ZnCo3F8 (space group C222) by r²SCAN+U -> computed band gap 3.87 eV
Sr4SiAs4 (space group P42/nmc) by HSE06 -> computed band gap 0.98 eV